DFT results

With HSE06, we obtain for Rb2GeClBr5 in I4mm (+2.4% biaxial strain in the (001) plane) an electron effective mass of 0.47 m_e.
Calculations on monoclinic C6H9N3Te2 in P2_1 with LDA yield an electron effective mass of 0.95 m_e.
With mTASK, we obtain for a sheet of WMoS3Se (+2% uniaxial strain in its plane, at right angles to a shortest lattice vector) an electron effective mass of 0.34 m_e.
Calculations on orthorhombic Zn3SSeTe in Imm2 (-1.5% [010] uniaxial strain) with PBEsol yield an electron effective mass of 0.11 m_e.